Calculated properties

- BaVAsO₆ in P312, No. 149: PBEsol+DMFT maximum long-time d-shell magnetic moment in the paramagnetic phase 0.000 μ_B, highest instantaneous on-site magnetic moment of the d electrons 1.431 μ_B
- Mg₂NiGa₃ in Pmm2, No. 25: PBEsol+DMFT maximum long-time d-shell magnetic moment in the paramagnetic phase 0.052 μ_B, highest instantaneous on-site magnetic moment of the d electrons 0.922 μ_B, quasiparticle mass enhancement 1.107
- V₃W in Fm-3m, No. 225: PBEsol+DMFT maximum long-time d-shell magnetic moment in the paramagnetic phase 0.399 μ_B, highest instantaneous on-site magnetic moment of the d electrons 1.926 μ_B, quasiparticle mass enhancement 1.282
- VW in Fd-3m, No. 227: PBEsol+DMFT maximum long-time d-shell magnetic moment in the paramagnetic phase 0.209 μ_B, highest instantaneous on-site magnetic moment of the d electrons 1.849 μ_B, quasiparticle mass enhancement 1.206
- BaSrCuO2Se in I4/mmm, +0.5% biaxial strain in the (001) plane: PBEsol+DMFT maximum long-time d-shell magnetic moment in the paramagnetic phase 0.015 μ_B, highest instantaneous on-site magnetic moment of the d electrons 0.325 μ_B, quasiparticle mass enhancement 1.001
- rutile VO₂: PBEsol+DMFT maximum long-time d-shell magnetic moment in the paramagnetic phase 0.655 μ_B, highest instantaneous on-site magnetic moment of the d electrons 1.573 μ_B, quasiparticle mass enhancement 2.021
- HfMoS₃Te in P3m1, No. 156: PBEsol+DMFT maximum long-time d-shell magnetic moment in the paramagnetic phase 0.101 μ_B, highest instantaneous on-site magnetic moment of the d electrons 1.751 μ_B, quasiparticle mass enhancement 1.028
- NbW in Fd-3m, No. 227, -2% uniaxial strain along [001]: PBEsol+DMFT maximum long-time d-shell magnetic moment in the paramagnetic phase 0.089 μ_B, highest instantaneous on-site magnetic moment of the d electrons 1.709 μ_B, quasiparticle mass enhancement 1.053
- TiS2 in R3m: PBEsol+DMFT maximum long-time d-shell magnetic moment in the paramagnetic phase 0.035 μ_B, highest instantaneous on-site magnetic moment of the d electrons 1.454 μ_B
- VRuFe₄ in F-43m, No. 216, on the lattice of TaRuFe4: PBEsol+DMFT maximum long-time d-shell magnetic moment in the paramagnetic phase 1.375 μ_B, highest instantaneous on-site magnetic moment of the d electrons 2.216 μ_B, quasiparticle mass enhancement 3.007
- MgNbVO₂F₈ in Cm, No. 8, +3.6% uniaxial strain along [100], other dimensions held: PBEsol+DMFT maximum long-time d-shell magnetic moment in the paramagnetic phase 0.000 μ_B, highest instantaneous on-site magnetic moment of the d electrons 1.374 μ_B
- LiRu2B2 in P4/mbm: PBEsol+DMFT maximum long-time d-shell magnetic moment in the paramagnetic phase 0.138 μ_B, highest instantaneous on-site magnetic moment of the d electrons 1.479 μ_B, quasiparticle mass enhancement 1.194
- Ti₆Se₅O in P-62m, No. 189: PBEsol+DMFT maximum long-time d-shell magnetic moment in the paramagnetic phase 0.072 μ_B, highest instantaneous on-site magnetic moment of the d electrons 1.590 μ_B, quasiparticle mass enhancement 1.293
- TiWMoIr in F-43m: PBEsol+DMFT maximum long-time d-shell magnetic moment in the paramagnetic phase 0.092 μ_B, highest instantaneous on-site magnetic moment of the d electrons 1.672 μ_B, quasiparticle mass enhancement 1.052
- YFe₂Ga₂C in P4/mmm, No. 123: PBEsol+DMFT maximum long-time d-shell magnetic moment in the paramagnetic phase 0.431 μ_B, highest instantaneous on-site magnetic moment of the d electrons 1.785 μ_B, quasiparticle mass enhancement 1.416
- MoMn₂Al in Fm-3m, No. 225, -4.5% biaxial strain in the (001) plane: PBEsol+DMFT maximum long-time d-shell magnetic moment in the paramagnetic phase 1.461 μ_B, highest instantaneous on-site magnetic moment of the d electrons 2.458 μ_B, quasiparticle mass enhancement 2.817
- Nb₂CSi in P6₃/mmc, No. 194: PBEsol+DMFT maximum long-time d-shell magnetic moment in the paramagnetic phase 0.047 μ_B, highest instantaneous on-site magnetic moment of the d electrons 1.687 μ_B, quasiparticle mass enhancement 1.057
- Mn2Bi in P4/nmm: PBEsol+DMFT (remark: not the ground state) maximum long-time d-shell magnetic moment in the paramagnetic phase 3.181 μ_B, highest instantaneous on-site magnetic moment of the d electrons 3.414 μ_B
- Mn₂SnS₄ in Cmmm, No. 65: PBEsol+DMFT maximum long-time d-shell magnetic moment in the paramagnetic phase 4.774 μ_B, highest instantaneous on-site magnetic moment of the d electrons 4.797 μ_B
- B35 FeGe, -2.4% uniaxial strain along [1-100]: PBEsol+DMFT maximum long-time d-shell magnetic moment in the paramagnetic phase 1.411 μ_B, highest instantaneous on-site magnetic moment of the d electrons 2.094 μ_B
- NiSi₂ in Fm-3m, No. 225: PBEsol+DMFT maximum long-time d-shell magnetic moment in the paramagnetic phase 0.000 μ_B, highest instantaneous on-site magnetic moment of the d electrons 0.971 μ_B, quasiparticle mass enhancement 1.061
- Y₂Ru₂Ga in Immm, No. 71: PBEsol+DMFT maximum long-time d-shell magnetic moment in the paramagnetic phase 0.153 μ_B, highest instantaneous on-site magnetic moment of the d electrons 1.497 μ_B, quasiparticle mass enhancement 1.153
- Ru5IrNi3 in P31m: PBEsol+DMFT maximum long-time d-shell magnetic moment in the paramagnetic phase 0.184 μ_B, highest instantaneous on-site magnetic moment of the d electrons 1.583 μ_B, quasiparticle mass enhancement 1.413
- HfZr₂MoN₄ in P-6m2, No. 187: PBEsol+DMFT maximum long-time d-shell magnetic moment in the paramagnetic phase 0.169 μ_B, highest instantaneous on-site magnetic moment of the d electrons 1.683 μ_B, quasiparticle mass enhancement 1.072